| Crystal | Functional | Current weighted mean free path at 300 K [nm] | Currents spin polarisation towards the majority [%] |
|---|---|---|---|
| L21 Co2CrAl | DFT-PBEsol | 1.8 | 100 |